Computed values

At the PBEsol level, Tl2Te5 [C2/m, No. 12] shows a density of states N(E) averaged over approximately EF ± 0.2 eV of 0.382 states/eV per atom.